compound & symmetry & method & formation energy [eV/atom] \\
\hline
KMo3Te3 & P63/m & HSE06 & -0.59 \\